r2SCAN meta-GGA predicts that Ba2CuZnSn2 [P-6m2] has an interband ε_2 at 3 eV of 10 and an interband ε_2 at 5 eV of 7.0. r2SCAN meta-GGA predicts that Y4SiS3 [Pm-3m] has an interband ε_2 at 0.5 eV of 40, an interband ε_2 at 0.75 eV of 17, an interband ε_2 at 1 eV of 5.4, an interband ε_2 at 1.25 eV of 5.2, an interband ε_2 at 1.5 eV of 6.0 and an interband ε_2 at 2 eV of 5.7. r2SCAN meta-GGA gives Heusler LuPd2In [Fm-3m, No. 225] an interband ε_2 at 3 eV of 4.8 and an interband ε_2 at 5 eV of 7.9. r2SCAN meta-GGA predicts that TiTaPdAu [P4mm, No. 99] has an interband ε_2 at 0.5 eV of 11, an interband ε_2 at 0.75 eV of 16, an interband ε_2 at 1 eV of 29, an interband ε_2 at 1.25 eV of 29, an interband ε_2 at 1.5 eV of 27 and an interband ε_2 at 2 eV of 29. r2SCAN meta-GGA gives BaVN3 [P21/m, No. 11] an interband ε_2 at 3 eV of 11 and an interband ε_2 at 5 eV of 4.1. r²SCAN+rVV10 gives ZnNiTe [R3m, No. 160] an interband ε_2 at 3 eV of 7.1 and an interband ε_2 at 5 eV of 8.6. r2SCAN meta-GGA predicts that Sr2AuIn2 [Amm2] has an interband ε_2 at 3 eV of 8.5 and an interband ε_2 at 5 eV of 4.5. r²SCAN+rVV10 gives SrRhSb2 [Cmcm, No. 63] an interband ε_2 at 3 eV of 7.8 and an interband ε_2 at 5 eV of 8.4. r2SCAN meta-GGA gives Ni4Pt3 [I4/mmm, No. 139] an interband ε_2 at 0.5 eV of 113, an interband ε_2 at 0.75 eV of 58, an interband ε_2 at 1 eV of 43, an interband ε_2 at 1.25 eV of 35, an interband ε_2 at 1.5 eV of 30 and an interband ε_2 at 2 eV of 18. r²SCAN+U predicts that Sr4Nb3MoO12 [Im-3m, No. 229] has an interband ε_2 at 3 eV of 2.1 and an interband ε_2 at 5 eV of 2.2. r2SCAN meta-GGA predicts that V2FeRh3 [Cmmm, No. 65] has an interband ε_2 at 0.5 eV of 45, an interband ε_2 at 0.75 eV of 40, an interband ε_2 at 1 eV of 45, an interband ε_2 at 1.25 eV of 51, an interband ε_2 at 1.5 eV of 48 and an interband ε_2 at 2 eV of 42. r2SCAN meta-GGA predicts that Ca2Ni3PtSn4 [P-4m2, No. 115] has an interband ε_2 at 0.5 eV of 86, an interband ε_2 at 0.75 eV of 54, an interband ε_2 at 1 eV of 28, an interband ε_2 at 1.25 eV of 18, an interband ε_2 at 1.5 eV of 19 and an interband ε_2 at 2 eV of 10. r2SCAN meta-GGA predicts that SiB6 [R-3m] has an interband ε_2 at 3 eV of 2.3 and an interband ε_2 at 5 eV of 4.9. r2SCAN meta-GGA predicts that CaMgIn2 [Pnma] has an interband ε_2 at 0.5 eV of 52, an interband ε_2 at 0.75 eV of 35, an interband ε_2 at 1 eV of 34, an interband ε_2 at 1.25 eV of 42, an interband ε_2 at 1.5 eV of 46 and an interband ε_2 at 2 eV of 33. r2SCAN meta-GGA predicts that YIn2Sn2 [Cmcm, No. 63] has an interband ε_2 at 0.5 eV of 118, an interband ε_2 at 0.75 eV of 77, an interband ε_2 at 1 eV of 53, an interband ε_2 at 1.25 eV of 41, an interband ε_2 at 1.5 eV of 38 and an interband ε_2 at 2 eV of 24. r2SCAN meta-GGA predicts that Ta3Cr [P4/mmm] has an interband ε_2 at 0.5 eV of 55, an interband ε_2 at 0.75 eV of 32, an interband ε_2 at 1 eV of 21, an interband ε_2 at 1.25 eV of 20, an interband ε_2 at 1.5 eV of 19 and an interband ε_2 at 2 eV of 18.